Calculated properties

Calculations on a 5-layer stack of BN in Ab Ca Bc Ab Ba stacking (sites lettered from the bottom, anions in capitals) with HSE06 on r²SCAN+rVV10 geometries (remark: not checked against measurements) yield a theoretical bandgap of 5.41 eV.
Calculations on zinc-blende-type GaN alloyed with Er at a cation fraction of 50% (stress-free, Ga24Er24N48 SQS supercell, one configuration) with HSE06 on r²SCAN+rVV10 geometries (remark: this method missed its lab check; 4f levels left out) yield a theoretical bandgap (counting any defect levels) of 2.84 eV.
Calculations on anatase TiO2 with 2 Lu for Ti and 1 O vacancy in 8 formula units (lowest arrangement found, stress-free, space group P1) with HSE06 on r²SCAN+rVV10 geometries (remark: not checked against measurements; the anatase cell is probably only metastable; the anatase cell is partly reconstructed; 4f levels left out) yield a theoretical bandgap of 4.54 eV.
Calculations on TiO2 anatase ((100) film, +1% epitaxial strain, Imma phase) with DD-PBE0 on r²SCAN+rVV10 geometries (remark: not checked against measurements) yield a theoretical bandgap of 3.52 eV.